[LAK on r²SCAN geometries] a-InGaZnO4 (cooling rate 3 K/ps), O atom (bonded to 1 In and 2 Ga; 2.73 Å from the defect) at an O vacancy (charge +2; the missing O was bonded to 3 In; nearest metals In at 2.2 Å, In at 2.3 Å, In at 2.4 Å, Zn at 2.8 Å and Ga at 3.4 Å) (remark: such values missed their lab check; a learned potential made the glass; includes a lasting rearrangement of the glass): ¹⁷O quadrupolar coupling constant C_Q = 5.88 MHz